| crystal | symmetry | system | theory | remark | result |
|---|---|---|---|---|---|
| La6RhZn2 | P-62m | neutral Zn interstitial, 27-atom cell | r2SCAN | - | density of states N(E) averaged over approximately EF ± 0.4 eV 1.082 states/eV per atom |
| Pb3SnSe2Te2 | P4mm | - | r²SCAN+rVV10 | - | a-axis length 4.437 Å; unit-cell parameter c 12.80 Å |
| Zr3TaS8 | R-3m | Bi substituting for Ta, 1 in 4 | rVV10 | - | ΔE_sub 1.9 eV |
| Ti3Fe2Pd | - | slab model of the (110) surface, about 8 Å thick (on the ordered crystal's own axes), with Co for the outermost Fe | PBEsol | - | mean nearest-neighbour (NN) spacing 2.470 Å; thickness between the outermost atoms 6.383 Å; shortest interatomic distance between a substituted site and the remainder of the film 2.366 Å |
| CaNiSi3 | #107 | (100) slab, 6.1 Å film | LDA | - | E_vac − EF 4.0 eV |
| MgCu2SiSe4 | Pmn21 | Pd substituting for Cu, 1 in 8 | HSE06 | - | calculated energy separation between the highest filled and lowest empty states 1.175 eV; net spin magnetic moment per cell 1 Bohr magnetons; max. atomic spin moment ms 0.556 Bohr magnetons |
| CaMgAuIn | - | (110) film, about 12 Å thick (on the ordered crystal's own axes) | r2SCAN | - | E_vac − EF 3.9 eV |
| zinc telluride | #164 | neutral vacancy on the tellurium sublattice, 36-atom cell, Zn-rich | rVV10 | - | defect formation energy 1.3 eV |
| MgZrTa2O8 | #3 | neutral vacancy on the tantalum sublattice (site 1 of 2), 24-atom cell | r2SCAN | - | net spin magnetic moment per cell 5 Bohr magnetons; max. atomic spin moment ms 1.119 Bohr magnetons |
| Y3ZrIr8 | Cm | neutral Ir vacancy (site 2 of 4), 36-atom cell | r2SCAN | doubtful: the average over energy may be far from the value at the Fermi level itself, and can even change the other way | density of states N(E) averaged over approximately EF ± 0.4 eV 0.697 states/eV per atom |
| ZrCoC | #189 | - | r²SCAN+SOC | - | density of states N(E) averaged over approximately EF ± 0.2 eV 0.334 states/eV per atom; max. atomic spin moment ms 1.208 Bohr magnetons; largest absolute orbital contribution to an atom's magnetic moment 0.040 Bohr magnetons |
| HfMn4Ga | #216 | substitutional cadmium on the gallium site, 1 in 4 | PBEsol+DMFT | doubtful: the result may owe much to the strain of another method's geometry | maximum long-time d-shell magnetic moment in the paramagnetic phase 2.010 Bohr magnetons; largest unscreened (instantaneous) d-shell local moment 2.762 Bohr magnetons |
| HfTi3VN5 | #160 | substitutional iron on the vanadium site, 1 in 4 | r2SCAN | doubtful: two programs disagree under PBEsol | density of states N(E) averaged over approximately EF ± 0.4 eV 0.421 states/eV per atom; net spin magnetic moment per cell 8.185 Bohr magnetons; max. atomic spin moment ms 3.413 Bohr magnetons |
| Co2Cu5Al | #166 | - | SevenNet-l3i5 (machine-learned potential) | - | bulk modulus 187 GPa |
| NbCo | #51 | - | SevenNet-l3i5 (machine-learned potential) | - | average volume per atom 14 Å^3/atom |
| SnGe2SiSe8 | #81 | neutral tin self-interstitial, 48-atom cell, from the pure elements | PBEsol | - | defect formation energy 0.4 eV |